Calculated properties

Calculations on the reaction MoCp(CO)2(NO)* → MoCp(CO)2* + NO* on Mo(110) precovered with 4.6 H per nm² (1.75 nm² cell) with harmonic transition-state theory on RPBE//rev-vdW-DF2 (remark: only an estimate, as no saddle converged; may be too fast, as any rise to the separated fragments isn't counted) yield a log10 of the forward rate constant in s⁻¹ (200 °C) of 6.1, a log10 of the forward rate constant in s⁻¹ (300 °C) of 7.4, a log10 of the forward rate constant in s⁻¹ (400 °C) of 8.2 and a log10 of the reaction probability per collision from the gas (300 °C, if the layer doesn't block it) of 0.0. With harmonic transition-state theory on rev-vdW-DF2, we obtain for the dissociation step *CHCC → *CH + *C2 on the (0001) facet of Ru (remark: this method missed its lab check on barriers) a log10 of the forward rate constant in s⁻¹ (200 °C) of 2.4, a log10 of the forward rate constant in s⁻¹ (300 °C) of 4.2, a log10 of the forward rate constant in s⁻¹ (400 °C) of 5.4 and a log10 of the backward rate constant in s⁻¹ (300 °C, per site at unit coverages) of 2.1.